Simulation summary

crystal & symmetry & case & functional & remark & result \\
\hline
methylated amorphous SiO2 (a model of SiOCH), with 2.8 Si-CH3 and 1.4 OH per nm² & - & tetrakis(dimethylamido)hafnium adsorbed on a full inhibitor layer of (dimethylamino)trimethylsilane (bound by SiMe3(NMe2) + H* → SiC3H9* + C2H7N; 0.7 per nm²), 1.45 nm² cell & transition-state theory on optB88-vdW//r²SCAN+rVV10 & not checked against measurements; one patch of a glass that a learned potential made; the slab may have a lower form; with estimated vibrations & Arrhenius activation energy of molecular desorption (250 °C) 1.05 eV; log10 of the rate constant of molecular desorption in s⁻¹ (150 °C) 6.6; log10 of the rate constant of molecular desorption in s⁻¹ (250 °C) 9.0; log10 of the rate constant of molecular desorption in s⁻¹ (350 °C) 10.6 \\
2H-AlN & - & In at the Al position, defect charge q = 0, n$_{def}$ = 1 × 10^20 cm^-3, orientation-averaged & PBEsol (partly with r²SCAN force constants) + T-matrix and Boltzmann transport & the same calculation in r2SCAN missed its lab check & lattice thermal conductivity at 300 K (free paths limited by boundaries to 20 nm) 28.9 W/(m K); lattice thermal conductivity at 300 K (free paths limited by boundaries to 100 nm) 59.6 W/(m K); lattice thermal conductivity at 300 K (free paths limited by boundaries to 1000 nm) 90.6 W/(m K) \\
SnO$_{2}$ (space group P42/mnm) with 2.08% of the Sn atoms replaced by Ti (5.7×10²⁰ cm⁻³) & - & periodic charge-neutral doping, pristine r2SCAN lattice constants, SOC not included & r2SCAN meta-GGA & the same calculation in HSE06 missed its lab check & calculated change in the band gap on doping (between the host-like band edges) 0.053 eV \\
O-loss channel forming FeO⁻ in DEA to gaseous FeO$_{2}$ & - & - & PBE0-D3(BJ)//ωB97X-D3(BJ) & not checked against measurements; a ground state's spin is unsure & thermochemical threshold energy at 0 K 2.37 eV \\
dissociative attachment process e + FeOF$_{2}$ → O⁻ + FeF$_{2}$ in the gas phase & - & - & ωB97M-V//ωB97X-D3(BJ) & not checked against measurements; unsure, as CCSD(T) disagrees; the double hybrid and the other functionals disagree & thermochemical threshold energy at 0 K 0.38 eV \\
aqueous [Cu(H2PO4)2(H2O)4] & - & octahedral, doublet, ligand bound by 2 phosphoryl O, protonated at phosphoryl O ×4; ligand, in any protonation state: phosphate & ωB97M-V/SMD//B3LYP-D4 with no outer waters & - & lowest Wiberg bond order from Cu to the ligand's phosphoryl O 0.20; highest Wiberg bond order from Cu to the ligand's phosphoryl O 0.22; lowest Wiberg bond order from Cu to water 0.06; highest Wiberg bond order from Cu to water 0.18 \\
non-crystalline In–Ga–Zn oxide with [In]:[Ga]:[Zn] = 1:3:2 & - & O atom (neighbours Zn at 1.98 Å (which has 4 O), Ga at 2.04 Å (5 O), In at 2.20 Å (5 O), Zn at 2.20 Å (5 O); 2.57 Å from the defect) at interstitial H (charge -1; as H on metal; nearest metals Zn at 1.8 Å, In at 1.8 Å, Ga at 2.6 Å, Zn at 2.9 Å and Zn at 3.0 Å) & r²SCAN ΔSCF & not checked against measurements; a learned potential made the glass; usually not the lowest form at this charge; without the cell's charged background, about 0.2 eV higher per unit of positive charge & core-level O 1s binding-energy shift (relative to its element's mean in the defect-free film) -1.07 eV \\
non-crystalline In–Ga–Zn oxide with [In]:[Ga]:[Zn] = 3:1:2 & - & Zn atom (bonded to 5 O; to 4 O without the defect; 3.89 Å from the defect) at interstitial H (charge -1; as a hydroxyl; nearest metals Zn at 2.3 Å, Zn at 2.5 Å, In at 2.6 Å, In at 2.6 Å and In at 2.9 Å) & HSE06 on r²SCAN geometries & such values missed their lab check; a learned potential made the glass; it may ionize in a larger cell; metals trap two of the electrons, and in HSE06 such forms are almost never as stable as charge +1 & quadrupole coupling C_Q of ⁶⁷Zn -11.9 MHz \\
free pair of neutral aluminum and rhodium atoms & - & lowest-energy state found, with respect to the isolated atoms & scalar-relativistic LDA & not checked against measurements & interaction energy (1.1 Å apart) 54.94 eV; interaction energy (1.2 Å apart) 32.19 eV; interaction energy (1.3 Å apart) 18.11 eV; interaction energy (1.4 Å apart) 9.337 eV; interaction energy (1.5 Å apart) 3.801 eV; interaction energy (1.6 Å apart) 0.282 eV \\
free pair of neutral niobium and iodine atoms & - & lowest of the calculated electronic states & scalar-relativistic r²SCAN & - & energy of the next electron configuration found above the lowest (2.4 Å apart) 0.25 eV \\
TiO$_{2}$/ZrO$_{2}$ superlattice (rutile phase, (100) stacking) & - & 1 and 1 cation planes in turn, stress-free, space group Cmc21, the ideal rutile cell's axes & DFT-LDA & not checked against measurements; the cell is polar, so this may be a frozen ferroelectric's response; undoped rutile TiO2 comes out much too soft & ionic polarization from formal charges 21.0 μC/cm² \\
bare (100) face of TiN & - & bis(cyclopentadienyl)dihydridomolybdenum adsorbed on a full inhibitor layer of aniline (bound by aniline → C6H6N* + ½ H2; 4.5 per nm²), less one molecule per cell,, supercell area of 1.78 nm² & transition-state theory on r²SCAN+rVV10 & not checked against measurements; with estimated vibrations & log10 of the rate constant of molecular desorption in s⁻¹ (150 °C) 12.2 \\
stepped 4H-SiC(000$\bar{1}$) surface with bilayer steps, H-terminated except at the reaction site & - & reaction CH3* + H* → CH4(g) (recombinative desorption) at an atom of a step's edge and the lower terrace's nearest (Si-CH3 and C-H), surface supercell of 2.62 nm² & HSE06-D3(BJ)//r²SCAN+rVV10 & not checked against measurements; a state with two lone dangling bonds may have a lower, spin-polarized form & reaction energy (to the separated products) 3.44 eV; reaction energy (to the adsorbed products, before desorption) 3.19 eV; desorption energy of the gaseous product 0.25 eV \\
bare NiAl(110) & - & C atom (bonded to 2 O and C, and to Ni of the surface) of intact adsorbed CF3COOH, coverage 1.08 per nm² & RPBE ΔSCF on r²SCAN+rVV10 geometries & its lab check passed, but had no case like this & core-level C 1s binding energy (from the Fermi level, calibrated to one measured line) 286.61 eV \\
InP (110) surface, no adsorbates & - & removal of one surface atom as In(g), cell area 1.47 nm² & HSE06//r²SCAN+rVV10 & not checked against measurements; an upper bound & removal energy (at the easiest site found, with any ligands taken from the surface) 5.30 eV \\
TaN(001)/m-HfO$_{2}$(001)/TaN(001) stack & - & Ta atom (bonded to 1 O at 2.14 Å, 5 N at 2.20 to 2.40 Å and 2 Ta at 2.74 to 2.76 Å; in the electrode's outer plane) in a stack & LAK ΔSCF on r²SCAN geometries & atoms' shifts narrowly missed their lab check; one small model of the interface; the stack has a lower, rebuilt form & difference of the Ta 4f binding energy from that of gaseous TaF5 (the solid's counted from the Fermi level, and the gas's from the vacuum level) -11.60 eV; core-level Ta 4f binding-energy shift (relative to the mean line inside the electrode) 0.26 eV \\
gas-phase dissociation SiCl3(NHtBu)⁻ → SiCl3⁻ + NHtBu & - & - & ωB97M-V//ωB97X-D3(BJ) & not checked against measurements & dissociation energy at 0 K 1.72 eV \\
non-crystalline In–Ga–Zn oxide with [In]:[Ga]:[Zn] = 5:1:3 & - & O atom (neighbours Zn at 1.95 Å (which has 4 O), Ga at 2.06 Å (5 O), In at 2.10 Å (5 O), In at 2.34 Å (6 O)), melt-quench model no. 4, without defects, 1 eV smearing, energy calibration from the experimental ZnO peak position & r²SCAN with a full core hole & not checked against measurements; a learned potential made the glass & peak cross-section of the O K-edge absorption (1st of 3 peaks) 1.08 Mb; peak cross-section of the O K-edge absorption (2nd of 3 peaks) 0.79 Mb; peak cross-section of the O K-edge absorption (3rd of 3 peaks) 0.45 Mb \\
InGaZnO$_{4}$ (amorphous, low density, 5.53 g/cm³) & - & In atom (neighbours O at 2.09, 2.16, 2.16, 2.18, 2.18 and 2.52 Å; nearest metal Ga at 3.06 Å), defect-free, melt-quenched sample 6 & r2SCAN meta-GGA & not checked against measurements; a learned potential made the glass & initial-state In 1s binding-energy shift (relative to its element's mean in the defect-free film) -0.05 eV \\
elementary step CH$_{2}$C(N)N* → CH$_{2}$CN* + N* at the Ni/Si-terminated (111) surface of NiSi & - & - & rev-vdW-DF2 & this method missed its lab check & activation barrier from the adsorbed reactant 1.40 eV \\
F transfer from Al(N(CH$_{3}$)$_{2}$)2F* to the Al-terminated γ-TiAl(110) surface to give Al(N(CH$_{3}$)$_{2}$)2* and F* & - & - & RPBE//rev-vdW-DF2 & this method puts whole depositions too far uphill & reaction energy (each species adsorbed separately) 0.43 eV \\
gaseous GaEt3 & - & name: triethylgallium (TEGa) & ωB97X-D3(BJ) & - & Hirshfeld charge on the Ga atom 0.50 e; Hirshfeld charge on each ethyl ligand -0.17 e \\
bulk GaF3 & R-3c & etch reaction GaF3(s) + 3 Hhfac(g) → Ga(hfac)3(g) + 3 HF(g) & ωB97M-V//r²SCAN+rVV10 & only r2SCAN+rVV10 has a lab check's verdict & overall reaction energy per atom removed 1.15 eV \\
SiOC(CH3)(CHC(CH3)(O)) adsorbed on Cu(111) & - & - & RPBE//rev-vdW-DF2 & the same calculation in rev-vdW-DF2 missed its lab check; some starts fell apart, so it may be short-lived & formation energy (against CH4(g), H2O(g), SiH4(g) and H2(g)) 6.80 eV \\
non-crystalline In–Ga–Zn oxide with [In]:[Ga]:[Zn] = 1:2:1 & - & O vacancy holding one H (charge 0; as H on metal; the missing O was bonded to 2 In and 1 Ga; nearest metals Zn at 1.7 Å, Ga at 1.9 Å, In at 2.4 Å, In at 2.5 Å and In at 3.8 Å) & r2SCAN meta-GGA & not checked against measurements; a learned potential made the glass; it may ionize in a larger cell; this form is never the stable one in HSE06 & standard deviation of the whole ESR pattern from In, Ga and H hyperfine splittings 220.8 mT; standard deviation of the whole ESR pattern from In, Ga and H hyperfine splittings (without the nucleus that adds most) 103.3 mT; participation ratio of the spin (as a share of a cell of about 170 atoms) 0.041 \\
cubic TeZn & - & Cd at the Zn position, 1e20 neutral defects per cm³ at 300 K, in the relaxation time approximation & r²SCAN + T-matrix and Boltzmann transport & this method missed its lab check; a lower structure may have been missed; this charge state may not be the stable one & phonon frequency (below which 50% of the heat is carried) 0.93 THz; phonon mean free path (below which 50% of the heat is carried) 400 nm \\
a free-standing (100) film of 6 cation layers cut from θ (C2/m) Al2O3 & - & indexed on a 11.8 × 2.9 × 5.6 Å cell, 2×1 cell, with 5 H2O taken up on each face per 33 Å² cell & r²SCAN on r²SCAN+rVV10 geometries & not checked against measurements & energy relative to the bulk α (corundum, R-3c) phase and free H2O at 0 K -110.9 meV per cation; energy of the crystal that it was cut from relative to the bulk α (corundum, R-3c) phase 54.6 meV per cation \\
an isolated pair of neutral Lu and Bi atoms & - & lowest electronic state found, classical scattering by the repulsive part of the potential, Bi striking Lu at rest, by laboratory energy & scalar-relativistic r²SCAN & not checked against measurements & nuclear stopping cross section (at 219 eV) 655 eV Å²; nuclear stopping cross section (at 658 eV) 1270 eV Å²; nuclear stopping cross section (at 2194 eV) 2470 eV Å²; nuclear stopping cross section (at 6583 eV) 4320 eV Å² \\
TaAs & I41md & free-standing 0.67 nm thick (112) film, 6 atomic layers, unlike faces with the top one Ta-terminated, 300 K, current along [1-10] & r2SCAN meta-GGA & not checked against measurements; magnetic here, unlike the bulk, perhaps spuriously; functionals differ widely on its moments; very sensitive to the Fermi level & ballistic conductance per width (Fermi level shifted by -0.2 eV) 2.13 G₀/nm; ballistic conductance per width (Fermi level shifted by -0.1 eV) 2.17 G₀/nm; ballistic conductance per width (Fermi level shifted by +0.1 eV) 1.75 G₀/nm; ballistic conductance per width (Fermi level shifted by +0.2 eV) 2.03 G₀/nm \\
amorphous TiO$_{2}$ with 4.1×10¹⁴ OH/cm² & - & reaction C4H10O3P* + H2 → BuPO3H2 + H* at a full inhibitor layer of butylphosphonic acid (bound by BuPO3H2 + OH* → PC4H10O3* + H2O; 3.4 per nm²), at a gas pressure of 10 Pa, in a 1.46 nm² simulation cell & transition-state theory on HSE06-D3(BJ)//r²SCAN+rVV10 & r2SCAN+rVV10 missed its lab check on layers' densities and losses; a lower path may exist; no saddle was found; one patch of a glass that a learned potential made; the loss may only thin the layer & log10 of the net rate per site in s⁻¹, ignoring competing reactions (150 °C) -29.7; log10 of the net rate per site in s⁻¹, ignoring competing reactions (250 °C) -22.0; log10 of the net rate per site in s⁻¹, ignoring competing reactions (350 °C) -16.8; log10 of the net rate per site in s⁻¹, ignoring competing reactions (450 °C) -13.1 \\
gas-phase ion-pair formation e⁻ + SiH2(nBu) → SiH2⁻ + nBu⁺ (rearranged) + e⁻ & - & - & B2GP-PLYP-D3(BJ)//ωB97X-D3(BJ) & not checked against measurements & thermochemical threshold energy at 0 K 8.66 eV \\
titanium carbide TiC & Fm$\bar{3}$m, cubic & randomly distributed substitutional O on C sites, concentration 24% on the carbon sublattice, 12.0 per 100 sites overall & GGA-PBEsol & - & shortest distance from O to the nearest O 2.86 Å; shortest distance from O to the nearest C 2.94 Å; shortest distance from O to the nearest Ti 2.06 Å; shortest distance from C to the nearest C 2.98 Å; shortest distance from C to the nearest Ti 1.99 Å; shortest distance from Ti to the nearest Ti 2.86 Å \\